When RbCrI3 [C2/c] is calculated with hybrid DFT (HSE06), the sizes of the largest moments within atomic spheres (Cr) is 3.70 μB.
We ran DFT (r2SCAN) on BaMg12Au6 [R-3m] and found that its volume is 22.4 Å³ per atom.